Simulation summary

| Compound | Case | Method | Remark | Result |
|---|---|---|---|---|
| the reaction SiFN(CH3)2* → N(CH3)2* + SiF* on Ru/Si-terminated CsCl-type RuSi(110) | - | rev-vdW-DF2 | not checked against measurements | reaction energy (each species adsorbed separately) 0.90 eV |
| CH(ad) + O(ad) → C(ad) + OH(ad) on (110)-oriented W | - | r²SCAN+rVV10//rev-vdW-DF2 | not checked against measurements | reaction energy (each species adsorbed separately) 1.42 eV |
| fluorinated α-phase Al$_{2}$O$_{3}$(0001) with 15.3 F per square nanometre | ligand transfer F* + SiCl4 → Cl* + SiFCl3, which hands Cl to a top Al atom (originally bonded to 3 O and 3 F), 1.37 nm² supercell | RPBE//r²SCAN+rVV10 | not checked against measurements; a surface atom is also pulled from its site; the product has a lower form | reaction energy (from the separated reactants to the separated products) 1.50 eV; desorption energy of the gaseous product -0.35 eV |
| amorphous Si$_{3}$N$_{4}$ film surface with NH$_{2}$ and NH site densities of 4.3 and 4.3 nm⁻², respectively | reaction NH2* + toluidine → C7H8N* + NH3 (toluidine = p-toluidine), surface cell area 1.16 nm² | rev-vdW-DF2//r²SCAN+rVV10 | not checked against measurements; its edge-sharing tetrahedra may be unusually reactive; one patch of a glass that a learned potential made; the slab has a lower form | reaction energy (from the separated reactants to the adsorbed products) -0.73 eV; reaction energy (from the separated reactants to the separated products) -0.25 eV; desorption energy of the gaseous product 0.48 eV |
| Rh(211): cyclo[CCH$_{2}$CH$_{2}$CHCHCHCH$_{2}$CH]* → cyclo[CCCH$_{2}$CH$_{2}$CHCHCHCH$_{2}$]* + H* | - | RPBE//rev-vdW-DF2 | not checked against measurements | reaction energy (each species adsorbed separately) -0.33 eV |
| CH$_{2}$CH(CH$_{2}$)O(a) → CH$_{2}$CH(CH)O(a) + H(a) on the Ir(111) facet | - | optB88-vdW//rev-vdW-DF2 | not checked against measurements | reaction energy (each species adsorbed separately) 0.52 eV |
| Al(CH$_{3}$)$_{2}$Cl(a) → Al(CH$_{3}$)$_{2}$(a) + Cl(a) on the Ni(111) facet | - | RPBE//rev-vdW-DF2 | this method puts whole depositions too far uphill; a bond is so stretched that an adsorbate may be little more than its pieces; a pose with a barely broken bond is lower | reaction energy (each species adsorbed separately) -0.24 eV |
| SiOCH model surface of methylated a-SiO$_{2}$ (2.8 Si-CH$_{3}$/nm², 1.4 OH/nm²) | reaction [C5H9N2]* + RuO4 → [C5H9N2]O2RuO2* at a full inhibitor layer of 1,3-dimethylimidazol-2-ylidene (bound by IMe + H* → C5H9N2*; 0.7 per nm²), surface cell area 1.45 nm² | r²SCAN+rVV10 | not checked against measurements; a product has no bond to the surface, and might desorb; one patch of a glass that a learned potential made; the slab may have a lower form | reaction energy (from the separated reactants to the adsorbed products) -1.15 eV |